DFT results

We ran HSE on a vacancy–fluorine defect pair (Va_Si–Fᵢ) in elemental silicon (Si) (charge -1, spin 1, about C3v symmetry, nucleus: Si with 3 Si at 2.33 to 2.36 Å, with the most spin, mean of 3 alike) (remark: the isotropic part lacks core polarization) and found that its A_iso(²⁹Si) is -237 MHz and its axial spin-dipolar term b of the ²⁹Si A-tensor (A∥ = a_iso + 2b) is -19.5 MHz.